| compound | symmetry | system | method | remark | result |
|---|---|---|---|---|---|
| SrMgZn2Si2 | P-3m1 | - | BEEF-vdW | - | density of states within about 0.2 eV of the Fermi level 0.174 states/eV per atom |
| AgCuZnGeTe4 | I-4 | +0.75% equibiaxial strain in (001) | r2SCAN-L | - | density of states within about 0.2 eV of the Fermi level 0.090 states/eV per atom |
| HfTaMo2 | P4/mmm | - | TPSS | - | density of states within about 0.2 eV of the Fermi level 1.230 states/eV per atom; mean Fermi velocity 4.602 10⁵ m/s |
| Nb6PtAl | Pm-3 | - | GGA-PBEsol | - | density of states within about 0.2 eV of the Fermi level 1.457 states/eV per atom; shear modulus (Hill average) 83.27 GPa; Young's modulus (Hill average) 218.8 GPa; elastic constant C11 343.5 GPa; elastic constant C12 122.1 GPa; elastic constant C44 68.72 GPa |
| SrRhAl6 | P4/mmm | - | vdW-DF-cx | - | density of states within about 0.2 eV of the Fermi level 0.349 states/eV per atom |
| La2ZrScGe2 | Immm | under an applied pressure of 4 GPa | r2SCAN+D3(BJ)-ATM | - | density of states within about 0.2 eV of the Fermi level 1.147 states/eV per atom |
| CaIrSn | P4/nmm | under an applied pressure of 1.5 GPa | r²SCAN | - | density of states within about 0.2 eV of the Fermi level 0.446 states/eV per atom |
| Cu2Te2S | C2/m | lattice fixed to that of Ag2Te2S | HSE | doubtful: a control may not isolate what it is meant to, or may not be quite as described | density of states within about 0.2 eV of the Fermi level 0.361 states/eV per atom |
| La6Al2O | Fm-3m | - | vdW-DF-cx | - | density of states within about 0.2 eV of the Fermi level 1.016 states/eV per atom |
| TiCu5 | Cmmm | - | GGA-PBEsol | - | density of states within about 0.2 eV of the Fermi level 0.767 states/eV per atom; shear modulus (Hill average) 52.27 GPa; Young's modulus (Hill average) 141.3 GPa; Poisson's ratio (Hill average) 0.352; longitudinal speed of sound in a polycrystal 5.242 km/s; transverse speed of sound in a polycrystal 2.508 km/s |
| SrYAg2 | P4/mmm | - | r²SCAN | doubtful: the average over energy may be far from the value at the Fermi level itself, and can even change the other way | density of states within about 0.2 eV of the Fermi level 0.772 states/eV per atom |
| WMoRu4Ir2 | Amm2 | - | DFT-LDA | - | density of states within about 0.2 eV of the Fermi level 0.650 states/eV per atom |